DFT results

[r2SCAN+rVV10] MnFe9CoPt in P4mm, #99: density of states within about 0.4 eV of the Fermi energy = 0.584 states/eV per atom, spin polarization ratio near the Fermi energy = -52.82 %, maximum site-projected spin moment = 3.336 Bohr magnetons
[DFT (PBEsol)] CoAg4Al3 in Pmm2: density of states within about 0.4 eV of the Fermi energy = 0.458 states/eV per atom
[r2SCAN+rVV10] Ba2Ru7O18 in P-1, #2, Al(O) (site 3 of 9), 1 out of 18: density of states within about 0.4 eV of the Fermi energy = 0.518 states/eV per atom
[sX-LDA] Ba2Mg3Ag in R-3m, #166: density of states within about 0.4 eV of the Fermi energy = 0.791 states/eV per atom
[DFT (r2SCAN)] Sc3Cu2Al7 in C2/m, #12, Si(Al) (6-fold site), 1 out of 21: density of states within about 0.4 eV of the Fermi energy = 0.364 states/eV per atom
[DFT (PBEsol)] PtNiGe in P4/nmm: density of states within about 0.4 eV of the Fermi energy = 0.230 states/eV per atom
[DFT (PBEsol)] Ag14GaSn in Amm2, #38, neutral V(Ag) (site 4 of 7), 32-atom supercell: density of states within about 0.4 eV of the Fermi energy = 0.289 states/eV per atom
[DFT (r2SCAN)] ordered CuGa0.5Al1.5 in P-4m2, #115, Au(Cu), 1 out of 8: density of states within about 0.4 eV of the Fermi energy = 0.267 states/eV per atom
[WC] Y2Sc2Ge2N in I4/mmm, neutral Y-on-Sc antisite, 35-atom cell: density of states within about 0.4 eV of the Fermi energy = 0.616 states/eV per atom
[DFT (r2SCAN)] WMoRu5Co in Amm2, #38, neutral W(Mo), 32-atom supercell: density of states within about 0.4 eV of the Fermi energy = 0.870 states/eV per atom
[DFT (r2SCAN)] TaRhCu2 in I-4m2, #119, neutral V(Cu) (site 1 of 2), 36-atom supercell: density of states within about 0.4 eV of the Fermi energy = 0.484 states/eV per atom
[optB88-vdW] FeCo6NiPd in Cm, #8: density of states within about 0.4 eV of the Fermi energy = 1.049 states/eV per atom, spin polarization ratio near the Fermi energy = -61.74 %, maximum site-projected spin moment = 2.720 Bohr magnetons